DFT-r2SCAN predicts that HfCo$_4$B$_4$ [P4$_2$/n] has a bare plasma frequency ω$_{pl}$ of 1.20 eV, a Fermi velocity v$_F$ (rms) of 1.68 ×10⁵ m/s, an interconnect figure of merit ρλ of 64.1 ×10⁻¹⁶ Ω m², a plasma frequency along the direction where it is lowest of 1.04 eV, a Drude plasma energy (maximum over directions) of 1.27 eV and a ρλ along the most favorable axis of 58.4 ×10⁻¹⁶ Ω m².